formula	space group	method	remark	magnetic moment per atom [μB/atom]
GeC	Immm	r2SCAN+rVV10	-	0.00
CaTiC (calcium titanium carbide)	P-3m1	r2SCAN	the magnetic order is undecided	0.09
intermetallic Li2TlBi	P63/mmc	r2SCAN+rVV10	-	0.00
FeRu(BO3)2	R-3	r2SCAN+U	-	0.40
C5A3 (Ca5Al6O14)	-	r2SCAN	-	0.00
TaVGe2 (tantalum vanadium germanide)	C2/c	r2SCAN	-	0.00
CuIrO3 (copper iridium oxide)	P21212	r2SCAN	-	0.00
ordered Sn0.25Ge0.25Si0.5	P63mc	r2SCAN	-	0.00
ScRuMoO6	Pmmn	r2SCAN	the magnetic order is undecided	0.11
NaYS2	R-3m	HSE06	-	0.00
intermetallic Re2FePt	P-6m2	r2SCAN	-	0.00
Zn2(CO3)S	P21/c	r2SCAN+rVV10	-	0.00